Q: What does r2SCAN+rVV10 give for the reaction OH* + EtOH → OEt* + H2O (surface group's replacement) on hydroxyl-covered β-Ga2O3(010) surface bearing 5.8 terminal and 5.8 bridging OH groups nm⁻² (1.37 nm² cell)?
A: The Bader charge of the reacting Ga atom at the transition state is 2.03 e and the Bader charge of the reacting H atom at the transition state is 0.63 e.